Formula; Symmetry; System; Theory; Result; lab value
ordered In0.25Al0.75As; Fmm2; -; HSE06; "density 4.271 g/cm³; mean distance to the nearest neighbour 2.477 Å"; -
Fe3MnS4; P-42m; -; PBEsol; "density 4.537 g/cm³; mean distance to the nearest neighbour 2.142 Å; lattice constant a 5.062 Å; lattice constant c 5.009 Å; mean distance from the S site to its 4 nearest neighbours 2.156 Å"; -
CaAl2S4 (calcium thioaluminate); I4/m; -; r2SCAN; "density 2.206 g/cm³; mean distance to the nearest neighbour 2.341 Å; lattice constant a 7.506 Å; lattice constant c 5.939 Å; mean distance from the Al site to its 4 nearest neighbours 2.262 Å"; -
ordered CuVSe1.5S1.5; Pm; -; r2SCAN; "density 4.935 g/cm³; mean distance to the nearest neighbour 2.362 Å; lattice constant a 6.794 Å; lattice constant b 3.298 Å; lattice constant c 8.974 Å; β of the conventional cell 109.8 °"; -
Cd3Hg2SnSe6; C2; -; r2SCAN; "density 7.739 g/cm³; mean distance to the nearest neighbour 2.835 Å; lattice constant a 7.033 Å; lattice constant b 12.22 Å; lattice constant c 7.025 Å; β of the conventional cell 109.0 °"; -
Hf5ScRh4; P4/mmm; -; r2SCAN; "density 12.32 g/cm³; mean distance to the nearest neighbour 2.833 Å; lattice constant a 3.297 Å; lattice constant c 16.73 Å; mean distance from the Sc site to its 14 nearest neighbours 3.251 Å"; -
SmAu2Ge2; I4/mmm; -; PBEsol; "density 11.42 g/cm³; mean distance to the nearest neighbour 2.678 Å; lattice constant a 4.401 Å; lattice constant c 10.36 Å; mean distance from the Au site to its 4 nearest neighbours 2.594 Å"; -
NbBiCa2O6; C2/m; -; r2SCAN; "density 5.686 g/cm³; mean distance to the nearest neighbour 2.095 Å; lattice constant a 9.901 Å; lattice constant b 5.850 Å; lattice constant c 5.779 Å; β of the conventional cell 123.5 °"; -
Ir3Ta4; P6/mmm; -; r2SCAN; "density 18.69 g/cm³; mean distance to the nearest neighbour 2.640 Å; lattice constant a 5.202 Å; lattice constant c 4.930 Å; mean distance from the Ir site to its 12 nearest neighbours 2.789 Å"; -
L12 Ni3Ge; -; -; r2SCAN; "density 9.369 g/cm³; mean distance to the nearest neighbour 2.498 Å; lattice constant a 3.533 Å; mean distance from the Ni site to its first shell of neighbours 2.498 Å"; a = 3.567 Å (Cu3Au type)
AlCuSSe; Pc; P1 site ordering, fraction of unlike pairs = 50%; HSE06; "density 4.141 g/cm³; mean distance to the nearest neighbour 2.311 Å; lattice constant a 6.622 Å; lattice constant b 7.770 Å; lattice constant c 6.620 Å; β of the conventional cell 108.3 °"; -
MnFeCo2Si2; Pmc21; -; PBEsol; "density 7.057 g/cm³; mean distance to the nearest neighbour 2.284 Å; lattice constant a 3.576 Å; lattice constant b 6.748 Å; lattice constant c 5.555 Å; mean distance from the Si site to its 9 nearest neighbours 2.358 Å"; -